Computed values

Within r2SCAN-D4//ωB97X-D3(BJ), dissociative electron ionisation of an isolated SiHFBrI molecule giving neutral SiHBrI, F⁺ and 2 outgoing electrons (remark: not checked against measurements) is found to have a thermochemical threshold E_th(0 K) of 23.76 eV. the gas-phase dissociative ionization e⁻ + nPrSH → nPr + SH⁺ + 2 e⁻ (parent molecule: 1-propanethiol) was studied in ωB97M-V//ωB97X-D3(BJ) (remark: not checked against measurements), where its thermochemical threshold E_th(0 K) equals 13.54 eV. the gas-phase dissociative ionization e⁻ + SnH(OMe)3 → SnH(OMe)2 + OCH3⁺ (rearranged) + 2 e⁻ was studied in ωB97M-V//ωB97X-D3(BJ) (remark: not checked against measurements), where its thermochemical threshold E_th(0 K) equals 10.40 eV. Within r2SCAN-D4//ωB97X-D3(BJ), the gas-phase dissociative electron attachment e⁻ + CoCl(OH) → Co(OH) + Cl⁻ (remark: not checked against measurements) is found to have a thermochemical threshold E_th(0 K) of 0.97 eV. the gas-phase dissociative electron attachment e⁻ + GaMe2Br → GaMe2 + Br⁻ was studied in B2GP-PLYP-D3(BJ)//ωB97X-D3(BJ) (remark: not checked against measurements), where its thermochemical threshold E_th(0 K) equals 0.90 eV. Within ωB97M-V//ωB97X-D3(BJ), the gas-phase DEA reaction ZrH₂Cl₂ + e⁻ → ZrHCl₂⁻ + H (remark: not checked against measurements; a ground state's spin is unsure) is found to have a thermochemical threshold E_th(0 K) of 1.69 eV. Within r2SCAN-D4//ωB97X-D3(BJ), the gas-phase dissociative ionization e⁻ + Si(NMe2)(OMe)3 → Si(OMe)3⁺ + NMe2 + 2 e⁻ (remark: not checked against measurements) is found to have a thermochemical threshold E_th(0 K) of 10.21 eV. the gas-phase dissociative electron attachment e⁻ + Mg(tBu)Cl → MgCl + tBu⁻ was studied in r2SCAN-D4//ωB97X-D3(BJ) (remark: not checked against measurements), where its thermochemical threshold E_th(0 K) equals 1.91 eV. the gas-phase dissociative electron attachment e⁻ + GaMe(NH2)2 → Ga(NH2)2⁻ + CH3 was studied in r2SCAN-D4//ωB97X-D3(BJ) (remark: not checked against measurements), where its thermochemical threshold E_th(0 K) equals 1.73 eV. Within ωB97M-V//ωB97X-D3(BJ), the ionizing electron–molecule collision e + Au(N₂) → N₂ + Au⁺ + 2e in the gas phase (remark: not checked against measurements) is found to have a thermochemical threshold E_th(0 K) of 8.93 eV. Within r2SCAN-D4//ωB97X-D3(BJ), the gas-phase dissociative ionization e⁻ + Co(O2CH)2 → Co(O2CH)⁺ + O2CH + 2 e⁻ (remark: not checked against measurements) is found to have a thermochemical threshold E_th(0 K) of 12.22 eV. the gas-phase dissociative electron attachment e⁻ + GeHCl2 → GeHCl + Cl⁻ was studied in r2SCAN-D4//ωB97X-D3(BJ) (remark: not checked against measurements), where its thermochemical threshold E_th(0 K) equals -0.77 eV.